Simulation summary

formula & symmetry & case & functional & remark & result \\
\hline
InGaAlP3 & Imm2 & +1% biaxial strain in the (001) plane & MACE-MPA-0 (machine-learned potential) & - & E(ε) − E(0) 1.526 meV per atom; mean in-plane stress σ$_∥$ (positive = tensile) 1.071 GPa \\
rhombohedral Li$_8$WO$_6$ & R$\bar{3}$, no. 148 & +3% (0001) biaxial strain, out-of-plane dimension fixed & MACE-MPA-0 (machine-learned potential) & - & E(ε) − E(0) 12.36 meV per atom; mean in-plane stress σ$_∥$ (positive = tensile) 6.790 GPa \\
ZnO & P42/mnm & -1.5% uniaxial strain along [100] & DFT-PBEsol & - & E(ε) − E(0) 0.577 meV per atom; uniaxial normal stress (compression negative) -0.996 GPa \\
TaRu & P4/mmm & +2% biaxial strain in the (110) plane, other dimensions held & PET-OMAD-S (machine-learned potential) & - & E(ε) − E(0) 20.67 meV per atom; mean in-plane stress σ$_∥$ (positive = tensile) 10.19 GPa \\
rhombohedral ordered In$_{1.5}$Ga$_{0.5}$S$_3$ & R3, no. 146 & [11$\bar{2}$0] axis strained uniaxially by -0.75% & DFT-PBE & - & E(ε) − E(0) 0.297 meV per atom; uniaxial normal stress (compression negative) -0.543 GPa \\
zinc-blende Sn$_{0.5}$Si$_{0.5}$ & - & -4.5% (111) biaxial strain, out-of-plane dimension fixed & GFN1-xTB (tight binding) & - & E(ε) − E(0) 53.53 meV per atom; mean in-plane stress σ$_∥$ (positive = tensile) -7.768 GPa \\
tetragonal La$_3$Si$_2$ & P4/mbm, no. 127 & biaxial ε$_∥$ = -1.5%, (110) plane & SevenNet-0 (machine-learned potential) & - & E(ε) − E(0) 2.560 meV per atom; mean in-plane stress σ$_∥$ (positive = tensile) -1.004 GPa \\
Ag5In4Sn & Cm & +2% biaxial strain in the (010) plane & DFT-PBEsol & doubtful & E(ε) − E(0) 3.893 meV per atom \\
TlInAsBr & Fmmm & -1.5% biaxial strain in the (001) plane & PET-MAD-S 1.6 (machine-learned potential) & - & E(ε) − E(0) 2.784 meV per atom; mean in-plane stress σ$_∥$ (positive = tensile) -0.973 GPa \\
hcp Mg & P63/mmc & -2.4% biaxial strain in the (11-20) plane & EAM (force field) & - & E(ε) − E(0) 5.475 meV per atom; mean in-plane stress σ$_∥$ (positive = tensile) -1.572 GPa \\
cubic perovskite CsCaCl$_3$ & Pm$\bar{3}$m, no. 221 & +3% (110) biaxial strain, out-of-plane dimension fixed & PET-MAD-S 1.6+D3(BJ) (machine-learned potential) & - & E(ε) − E(0) 10.58 meV per atom; mean in-plane stress σ$_∥$ (positive = tensile) 1.688 GPa \\
tetragonal LiAgSe & P4/nmm, no. 129 & +2% (001) biaxial strain, out-of-plane dimension fixed & PBE+D3(BJ) & - & E(ε) − E(0) 5.880 meV per atom; mean in-plane stress σ$_∥$ (positive = tensile) 2.416 GPa \\
hexagonal ordered W$_{0.5}$Mo$_{0.5}$SSe & P$\bar{6}$m2, no. 187 & biaxial ε$_∥$ = +2%, (0001) plane & PET-OMat-S+D3(BJ) (machine-learned potential) & - & E(ε) − E(0) 11.13 meV per atom; mean in-plane stress σ$_∥$ (positive = tensile) 4.675 GPa \\
RbYCr2O6 & P4/mmm & -1.2% uniaxial strain along [100] & RPBE & doubtful: it includes the strain energy of another functional's geometry & E(ε) − E(0) 2.612 meV per atom \\
trigonal LiScS$_2$ & P3m1, no. 156 & +1.5% (0001) biaxial strain, out-of-plane dimension fixed & PBE+D3(BJ) & - & E(ε) − E(0) 2.516 meV per atom; mean in-plane stress σ$_∥$ (positive = tensile) 1.469 GPa \\
4H-Ge & P6$_3$/mmc, no. 194 & biaxial ε$_∥$ = -1.5%, (0001) plane & GFN1-xTB (tight binding) & - & E(ε) − E(0) 5.004 meV per atom; mean in-plane stress σ$_∥$ (positive = tensile) -2.221 GPa \\
Ba2HfO4 & I4/mmm & -3% uniaxial strain along [001], other dimensions held & PET-OMat-S (machine-learned potential) & - & E(ε) − E(0) 9.802 meV per atom; uniaxial normal stress (compression negative) -6.497 GPa \\
orthorhombic Cs$_2$SnBr$_3$I$_3$ & Fmm2, no. 42 & biaxial ε$_∥$ = -1.2%, (100) plane & DFT-PBE & - & E(ε) − E(0) 0.430 meV per atom; mean in-plane stress σ$_∥$ (positive = tensile) -0.134 GPa \\
CuZr & Pm-3m & +1.6% uniaxial strain along [110] & EAM (force field) & - & E(ε) − E(0) 2.108 meV per atom; uniaxial normal stress (compression negative) 2.470 GPa \\
trigonal Al$_6$P$_5$N & P31m, no. 157 & +2.4% (0001) biaxial strain, out-of-plane dimension fixed & DFT-PBEsol & - & E(ε) − E(0) 14.96 meV per atom; mean in-plane stress σ$_∥$ (positive = tensile) 5.235 GPa \\
Sr2NbTiO6 & P4/mmm & +1.6% uniaxial strain along [001] & PET-MAD-S 1.6 (machine-learned potential) & - & E(ε) − E(0) 2.699 meV per atom; uniaxial normal stress (compression negative) 4.252 GPa \\
SnSi3Ge4 & Cm & -0.8% biaxial strain in the (001) plane & PET-MAD-S 1.6 (machine-learned potential) & - & E(ε) − E(0) 1.315 meV per atom; mean in-plane stress σ$_∥$ (positive = tensile) -1.195 GPa \\
hexagonal YAgGe & P$\bar{6}$2m, no. 189 & [11$\bar{2}$0] axis strained uniaxially by -2% & DFT-PBE & - & E(ε) − E(0) 3.126 meV per atom; uniaxial normal stress (compression negative) -2.417 GPa \\
MgZn2O3 & I-4m2 & +1% biaxial strain in the (100) plane, other dimensions held & DFT-PBEsol & - & E(ε) − E(0) 2.002 meV per atom; mean in-plane stress σ$_∥$ (positive = tensile) 2.966 GPa \\
tetragonal ordered Ge$_{0.5}$Si$_{0.5}$O$_2$ & I$\bar{4}$, no. 82 & biaxial ε$_∥$ = +0.75%, (001) plane & PET-MAD-S 1.6 (machine-learned potential) & - & E(ε) − E(0) 0.189 meV per atom; mean in-plane stress σ$_∥$ (positive = tensile) 0.268 GPa \\
tetragonal ordered Cd$_{0.5}$Zn$_{0.5}$O & P$\bar{4}$m2, no. 115 & [100] axis strained uniaxially by -0.75% & DFT-PBEsol & - & E(ε) − E(0) 0.218 meV per atom; uniaxial normal stress (compression negative) -0.587 GPa \\
orthorhombic Mn$_2$FePd$_3$ & Cmmm, no. 65 & sheared by +1.8% between the [100] and [001] axes & SevenNet-0 (machine-learned potential) & doubtful: it relaxed to a cell whose proportions differ from the given one's by over 8% & E(ε) − E(0) 1.361 meV per atom; shear stress component 1.853 GPa \\
rhombohedral Li$_2$ZrTeO$_6$ & R3, no. 146 & +1.6% (0001) biaxial strain, out-of-plane dimension fixed & DFT-PBE & - & E(ε) − E(0) 4.222 meV per atom; mean in-plane stress σ$_∥$ (positive = tensile) 4.166 GPa \\
A15 V$_3$Ga & - & +2% (001) biaxial strain, out-of-plane dimension fixed & PET-OMat-S (machine-learned potential) & - & E(ε) − E(0) 9.495 meV per atom; mean in-plane stress σ$_∥$ (positive = tensile) 5.415 GPa \\
monoclinic ordered Sn$_{0.25}$Ge$_{0.5}$Si$_{0.25}$O$_2$ & C2, no. 5 & biaxial ε$_∥$ = +1.5%, (100) plane & DFT-PBEsol & - & E(ε) − E(0) 0.362 meV per atom; mean in-plane stress σ$_∥$ (positive = tensile) 0.544 GPa \\
Ni3Tl2S2 & R-3m & -3% biaxial strain in the (10-10) plane & PET-OMAD-S (machine-learned potential) & - & E(ε) − E(0) 10.88 meV per atom; mean in-plane stress σ$_∥$ (positive = tensile) -3.684 GPa \\
orthorhombic CrO$_3$ & Ama2, no. 40 & biaxial ε$_∥$ = -0.8%, (010) plane & PET-MAD-S 1.6+D3(BJ) (machine-learned potential) & - & E(ε) − E(0) 0.303 meV per atom; mean in-plane stress σ$_∥$ (positive = tensile) -0.453 GPa \\